compound; symmetry; method; bulk modulus B_0 [GPa]
Al4GeS4; F-43m; r2SCAN; 33
lammerite (Cu3(AsO4)2); P21/c; r2SCAN; 110
rhombohedral ClHTi; R-3m; r2SCAN; 24
rhombohedral Sb2SiTe4; R-3m; r2SCAN; 25